First-principles data

When LaScB2Te6 in R-3 is calculated with AM05, the average electron effective mass is 0.71 mₑ.

When CsBr in No. 225 (in the CsCl lattice) is calculated with PW91, the average electron effective mass is 0.35 mₑ.

We ran DFT-PBEsol on vacancy-ordered double perovskite Cs2PtI6 (under biaxial strain of +0.8% in the (111) plane) and found that its average electron effective mass is 0.34 mₑ.

We ran DFT-PBEsol on BaSrMgO3 in No. 44 and found that its average electron effective mass is 0.36 mₑ.